{"compound": "Sn3Ti2Se10", "space_group": "No. 12", "system": "isolated sheet, 1 layer", "method": "LDA", "remark": "doubtful: it includes the strain energy of another functional's geometry", "formation energy [eV/atom]": -0.54}
{"compound": "Bi2AsS2", "space_group": "No. 12", "system": "Sb_{Bi} (3-fold site), 12.5% Sb", "method": "mBJ", "computed widest gap near the Fermi level [eV]": 0.641, "computed gap between filled and empty levels [eV]": 0.641}
{"compound": "rock-salt MgSe", "space_group": "No. 225", "system": "Cr_{Mg}, 1 in 16", "method": "PBEsol", "net spin moment of the cell [μB]": 4.002, "largest spin moment on one atom [μB]": 3.560}
{"compound": "Pt3S2Se4", "system": "isolated sheet", "method": "LDA", "ionization potential [eV]": 5.96}